With r2SCAN meta-GGA, we obtain for CaV2Ir2 in I4/mmm a real part of the dielectric function at 633 nm of 5.5 and an ε″(633 nm) of 18.